{"compound": "CdDyCsSe3", "space_group": "No. 63", "method": "the Wannier-Mott model (on r2SCAN's masses and permittivity)", "remark": "by the Wannier-Mott model", "binding energy of the lowest singlet exciton on G0W0's levels [eV]": 0.101}
{"compound": "Zn3TeS2", "space_group": "Cc", "method": "the Wannier-Mott model (on r2SCAN's masses and permittivity)", "remark": "by the Wannier-Mott model", "binding energy of the lowest singlet exciton on G0W0's levels [eV]": 0.0382}
{"compound": "Sn3BaS4", "space_group": "No. 6", "method": "the Wannier-Mott model (on r2SCAN's masses and permittivity)", "remark": "by the Wannier-Mott model", "binding energy of the lowest singlet exciton on G0W0's levels [eV]": 0.0282}
{"compound": "BeCaAsF", "space_group": "No. 129", "method": "the Wannier-Mott model (on r2SCAN's masses and permittivity)", "remark": "by the Wannier-Mott model", "binding energy of the lowest singlet exciton on G0W0's levels [eV]": 0.078}